DFT results

a-Si3N4 [4.3 NH2 + 4.3 NH per nm²] in comparison with a-SiO2 [4.1 OH per nm²], initial uptake of bis(cyclopentadienyl)dihydridomolybdenum with no inhibitor, precursor partial pressure 10 Pa by transition-state theory on ωB97M-V//r2SCAN+rVV10 (no better than guessing on published processes) (remark: r2SCAN+rVV10 missed its lab check on sticking probabilities; first steps on ideal surfaces, not a film's selectivity; one patch of a glass that a learned potential made; the slab has a lower form; this approach missed its lab check on selectivity; uptake on SiO2 may be too high) => log10[uptake rate on Si3N4 / uptake rate on SiO2] at 250 °C -15.6, log10[uptake rate on Si3N4 / uptake rate on SiO2] at 350 °C -13.3